Compound; Symmetry; Case; Theory; Result
CaN₂Cl₂; C2/m; +2.4% biaxial (001) strain at constant perpendicular cell length; HSE06+D3; "mean distance to the closest neighbouring atom 2.106 Å; min. N–1NN distance 1.102 Å; maximum first-shell N–neighbour separation r_max 1.102 Å"
Sc₂Sr₃O₆; I4/mmm; fixed Sr₃Al₂O₆ cell; r²SCAN; "mean distance to the closest neighbouring atom 2.064 Å; mean distance d_avg of the 5 nearest atoms from the Sc site 1.942 Å"
In5As4Sb; R3m; +1.5% uniaxial strain along [11-20], other dimensions held; r²SCAN; "mean distance to the closest neighbouring atom 2.668 Å; min. In–1NN distance 2.644 Å; maximum first-shell In–neighbour separation r_max 2.842 Å"
PtPdCr₆N₂; Fm3̄m; +2.25% shear deformation between [001] and [110]; r²SCAN; "mean distance to the closest neighbouring atom 2.057 Å; min. Pt–1NN distance 2.670 Å; maximum first-shell Pt–neighbour separation r_max 2.713 Å"
CsAlO2; I-42d; on the lattice of RbAlO2; HSE06; "mean distance to the closest neighbouring atom 2.074 Å; mean distance d_avg of the 4 nearest atoms from the Cs site 3.107 Å"
Rb₃Br₂Cl; Cmcm; fixed Cs₃Br₂Cl cell; r²SCAN; "mean distance to the closest neighbouring atom 3.563 Å; mean distance d_avg of the 6 nearest atoms from the Rb site 3.608 Å"
GaHg₂NaTe₄; I4̄2m; fixed AgHg₂GaTe₄ cell; r²SCAN; "mean distance to the closest neighbouring atom 2.692 Å; mean distance d_avg of the 4 nearest atoms from the Na site 2.906 Å"
pyrite-type zinc peroxide; -; -4.5% biaxial (001) strain at constant perpendicular cell length; r²SCAN; "mean distance to the closest neighbouring atom 1.643 Å; min. Zn–1NN distance 2.006 Å; maximum first-shell Zn–neighbour separation r_max 2.077 Å"
Al3PAs2; P3m1; on the lattice of Al3PSb2; r²SCAN; "mean distance to the closest neighbouring atom 2.557 Å; mean distance d_avg of the 4 nearest atoms from the As site 2.592 Å"
Al₈YSr₃; P3m1; fixed Ca₃YAl₈ cell; r²SCAN; "mean distance to the closest neighbouring atom 2.936 Å; mean distance d_avg of the 16 nearest atoms from the Sr site 3.334 Å"
zinc-blende SiGe; F-43m; +1.2% shear strain between [001] and [110]; r²SCAN; "mean distance to the closest neighbouring atom 2.394 Å; min. Si–1NN distance 2.394 Å; maximum first-shell Si–neighbour separation r_max 2.407 Å"
PdMoZr₂; P4/mmm; fixed Ta₂MoPd cell; r²SCAN; "mean distance to the closest neighbouring atom 2.772 Å; mean distance d_avg of the 14 nearest atoms from the Zr site 2.968 Å"